compound; symmetry; case; functional; result
Nb2B5; C2/c; -; r²SCAN; formation energy -0.62 eV per atom
KGe3As3; Pnma; (001) surface; r²SCAN; ionization energy 3.33 eV
cubic ErAuPb; F-43m; (110) surface; r²SCAN; surface energy 1.18 J/m²
Ba2InSbO6; P-3m1; no spin; r²SCAN; formation energy -2.38 eV per atom